SnVHf₂S₈, sheet | GGA-PBEsol | mean distance to the nearest neighbour 2.455 Å | height between the outermost atoms 3.306 Å | lattice constant a 3.533 Å | lattice constant b 12.22 Å | mean distance from the V site to its 6 nearest neighbours 2.393 Å
Cs₂LiLaCl₆ (cesium lithium lanthanum chloride) in Fm3̄m, constrained to the Cs₂LiYCl₆ lattice | GGA-PBEsol | mean distance to the nearest neighbour 2.730 Å | mean distance from the La site to its 6 nearest neighbours 2.712 Å
ordered MgGe₀.₅Si₀.₅O₃ in Cc, shear strain of +1.5% between the [100] and [010] directions | GGA-PBEsol | mean distance to the nearest neighbour 1.747 Å | shortest distance from O to its first shell of neighbours 1.612 Å | longest distance from O to its first shell of neighbours 1.800 Å
PtZrSi in Pnma, shear strain of +1.5% between the [100] and [001] directions | GGA-PBE | mean distance to the nearest neighbour 2.585 Å | shortest distance from Zr to its first shell of neighbours 2.764 Å | longest distance from Zr to its first shell of neighbours 3.525 Å
AlGaNP in Cm, +1.6% (001) biaxial strain, out-of-plane dimension fixed | r2SCAN meta-GGA | mean distance to the nearest neighbour 2.074 Å | shortest distance from P to its first shell of neighbours 2.250 Å | longest distance from P to its first shell of neighbours 2.404 Å
SnHfSe₄, sheet, constrained to the HfSnS₄ lattice | GGA-PBEsol | mean distance to the nearest neighbour 2.647 Å | height between the outermost atoms 3.286 Å | mean distance from the Se site to its 3 nearest neighbours 2.665 Å
ZrSnO4 in Cmmm, -3% biaxial strain in the (010) plane, other dimensions held | GGA-PBEsol | mean distance to the nearest neighbour 2.022 Å | shortest distance from Sn to its first shell of neighbours 1.996 Å | longest distance from Sn to its first shell of neighbours 2.057 Å
Ge₂SiP₃, sheet, +1.5% in-plane biaxial strain | GGA-PBE | mean distance to the nearest neighbour 2.343 Å | height between the outermost atoms 4.851 Å | shortest distance from Ge to its first shell of neighbours 2.373 Å | longest distance from Ge to its first shell of neighbours 2.470 Å
RuNb in Pm3̄m, constrained to the HfRu lattice | GGA-PBE | mean distance to the nearest neighbour 2.808 Å | mean distance from the Nb site to its 8 nearest neighbours 2.808 Å
ordered W₀.₂₅Mo₀.₇₅N in P6̄m2, shear strain of +1.2% between the [112̄0] and [11̄00] directions | GGA-PBEsol | mean distance to the nearest neighbour 2.140 Å | shortest distance from Mo to its first shell of neighbours 2.134 Å | longest distance from Mo to its first shell of neighbours 2.228 Å
AlWTi in Fmm2, -2.4% strain along the [010] axis, no transverse cell relaxation | GGA-PBEsol | mean distance to the nearest neighbour 2.649 Å | shortest distance from Ti to its first shell of neighbours 2.655 Å | longest distance from Ti to its first shell of neighbours 3.259 Å
ordered GeS₀.₂₅Se₀.₂₅Te₀.₅ in Pm, -3% (001) biaxial strain, out-of-plane dimension fixed | rev-vdW-DF2 | mean distance to the nearest neighbour 2.565 Å | shortest distance from Te to its first shell of neighbours 2.743 Å | longest distance from Te to its first shell of neighbours 2.875 Å
MnBi2P2I2 in R-3m, -1.5% biaxial strain in the (0001) plane, other dimensions held | rev-vdW-DF2 | mean distance to the nearest neighbour 2.866 Å | shortest distance from P to its first shell of neighbours 2.655 Å | longest distance from P to its first shell of neighbours 2.821 Å
Be₂Na₂O₃ in P2₁/c, shear strain of +2.25% between the [001] and [010] directions | GGA-PBEsol | mean distance to the nearest neighbour 1.800 Å | shortest distance from Na to its first shell of neighbours 2.186 Å | longest distance from Na to its first shell of neighbours 2.317 Å
PdBr₂ (palladous bromide) in C2/c, shear strain of +3.6% between the [001] and [010] directions | PBE+D3(BJ) | mean distance to the nearest neighbour 2.452 Å | shortest distance from Pd to its first shell of neighbours 2.452 Å | longest distance from Pd to its first shell of neighbours 2.457 Å
NiRu₃Si₈ in Pmmm, constrained to the Co₃NiSi₈ lattice | GGA-PBEsol | mean distance to the nearest neighbour 2.265 Å | mean distance from the Ru site to its 8 nearest neighbours 2.337 Å
SnMoS₂Te₂, sheet | GGA-PBEsol | mean distance to the nearest neighbour 2.533 Å | height between the outermost atoms 3.462 Å | lattice constant a 3.380 Å | lattice constant b 6.699 Å | mean distance from the Sn site to its 3 nearest neighbours 2.621 Å
Ti₂AlCuO₆ in R3, +2.4% (0001) biaxial strain, out-of-plane dimension fixed | r2SCAN meta-GGA | mean distance to the nearest neighbour 1.921 Å | shortest distance from Al to its first shell of neighbours 1.919 Å | longest distance from Al to its first shell of neighbours 2.009 Å
InZnScO₄ in R3m, shear strain of +4.5% between the [0001] and [112̄0] directions | GGA-PBEsol | mean distance to the nearest neighbour 2.024 Å | shortest distance from O to its first shell of neighbours 1.958 Å | longest distance from O to its first shell of neighbours 2.244 Å
BiBa₄Sb in I4mm, -3% (001) biaxial strain, out-of-plane dimension fixed | r2SCAN meta-GGA | mean distance to the nearest neighbour 3.566 Å | shortest distance from Sb to its first shell of neighbours 3.537 Å | longest distance from Sb to its first shell of neighbours 3.723 Å
LiAlTe₂ (lithium aluminum ditelluride) in I4̄2d, constrained to the LiGaTe₂ lattice | r2SCAN meta-GGA | mean distance to the nearest neighbour 2.662 Å | mean distance from the Al site to its 4 nearest neighbours 2.627 Å
Hf3S4Se2, sheet | GGA-PBEsol | mean distance to the nearest neighbour 2.549 Å | height between the outermost atoms 3.053 Å | lattice constant a 3.632 Å | lattice constant b 18.84 Å | mean distance from the Hf site to its 6 nearest neighbours 2.569 Å
BaPbTi2O6 in P4/mmm, +2% biaxial strain in the (110) plane, other dimensions held | GGA-PBE | mean distance to the nearest neighbour 2.181 Å | shortest distance from Ti to its first shell of neighbours 2.002 Å | longest distance from Ti to its first shell of neighbours 2.071 Å
Cd₃PSb in Cmme, constrained to the Cd₃PAs lattice | GGA-PBE | mean distance to the nearest neighbour 2.681 Å | mean distance from the Sb site to its 6 nearest neighbours 2.874 Å